Calculated properties

A nanosheet of BiSb₃Se₂Te₄ (Pm) (1 monolayer) was studied in PBE+D3(BJ), where its ionization potential equals 4.99 eV.